First-principles data

CuV₂O₆ in P1̄, Cu–V exchange defect, charge: 0 by DFT (r2SCAN) -> antisite pair formation energy (nearby sites) 2.71 eV
Mo₂SbS₂ in P2₁/m, pair of Mo_Sb and Sb_Mo antisite defects, charge: 0 by DFT (r2SCAN) -> antisite pair formation energy (nearby sites) 5.46 eV
Mg₄Pt₁₅Sb in P4/mmm, pair of Mg_Sb and Sb_Mg antisite defects, charge: 0 by DFT (r2SCAN) -> antisite pair formation energy (nearby sites) -0.32 eV
YO(OH) in P2₁/m, pair of H_O and O_H antisite defects, charge: 0 by DFT (r2SCAN) (remark: ends as another defect, in which an exchanged atom lies far from the site that it was given) -> antisite pair formation energy (nearby sites) 5.22 eV
SrRuO₃ in I4/mcm, pair of Ru_Sr and Sr_Ru antisite defects, charge: 0 by DFT (r2SCAN) -> antisite pair formation energy (nearby sites) 5.54 eV
Sr₂Cu₂ZnO₂S₂ in I4/mmm, pair of Cu_Zn and Zn_Cu antisite defects, charge: 0 by DFT (r2SCAN) -> antisite pair formation energy (nearby sites) 1.73 eV
MgZnO2 in R-3m, Mg and Zn on each other's sites, charge: 0 by DFT (r2SCAN) -> antisite pair formation energy (nearby sites) -0.03 eV
Ba₃CrN₃ in P6₃/m, pair of Ba_Cr and Cr_Ba antisite defects, charge: 0 by DFT (r2SCAN) (remark: ends as another defect, in which an exchanged atom lies far from the site that it was given) -> antisite pair formation energy (nearby sites) 5.59 eV
Sr₂Pd₂In in C2/c, pair of In_Pd and Pd_In antisite defects, charge: 0 by DFT (r2SCAN) -> antisite pair formation energy (nearby sites) 1.03 eV
ordered Cd₀.₅Zn₀.₅Te in R3m, pair of Cd_Zn and Zn_Cd antisite defects, charge: 0 by r2SCAN+rVV10 -> antisite pair formation energy (nearby sites) -0.18 eV
ReB2-type RuB2 in P63/mmc, B and Ru on each other's sites, charge: 0 by DFT (r2SCAN) -> antisite pair formation energy (nearby sites) 4.69 eV
ordered Mg₀.₂₅Cd₀.₇₅Te in P4̄3m, pair of Cd_Mg and Mg_Cd antisite defects, charge: 0 by r2SCAN+rVV10 -> antisite pair formation energy (nearby sites) -0.01 eV
Mo3S4 in R-3, Mo and S on each other's sites, charge: 0 by DFT (r2SCAN) -> antisite pair formation energy (nearby sites) 5.72 eV
CaPtAs in I4₁md, pair of As_Pt and Pt_As antisite defects, charge: 0 by DFT (r2SCAN) -> antisite pair formation energy (nearby sites) 1.60 eV
Co₃(BO₃)₂ kotoite, pair of B_Co and Co_B antisite defects, charge: 0 by r2SCAN+U (remark: ends as another defect, in which an exchanged atom lies far from the site that it was given) -> antisite pair formation energy (nearby sites) 3.52 eV
ordered Ga₀.₂₅Al₀.₇₅P in P4̄3m, pair of Al_Ga and Ga_Al antisite defects, charge: 0 by DFT (r2SCAN) -> antisite pair formation energy (nearby sites) -0.01 eV
orpiment (As₂S₃), pair of As_S and S_As antisite defects, charge: 0 by r2SCAN+rVV10 -> antisite pair formation energy (nearby sites) 1.61 eV
Sc₂ZrN₃ in P3̄m1, pair of Sc_Zr and Zr_Sc antisite defects, charge: 0 by DFT (r2SCAN) -> antisite pair formation energy (nearby sites) -0.17 eV
Cu3Nb2O8 in P-1, Cu and Nb on each other's sites, charge: 0 by DFT (r2SCAN) -> antisite pair formation energy (nearby sites) 1.87 eV
ScRu₂ in P6₃/mmc, pair of Ru_Sc and Sc_Ru antisite defects, charge: 0 by DFT (r2SCAN) -> antisite pair formation energy (nearby sites) 2.26 eV